First-principles data

Calculations on Rh5RuAl6 (space group #65) with PBEsol (remark: without LO-TO splitting) yield a highest Γ-point phonon frequency of 421 cm^-1.